Computed values

| compound | case | method | remark | Bader charge of Sb in the third atomic layer [e] |
|---|---|---|---|---|
| clean InN(10-10) surface | neutral Sb atom on N's site, 1.61 nm² slab cell | r2SCAN+rVV10 | includes a rearrangement of the surface | -0.78 |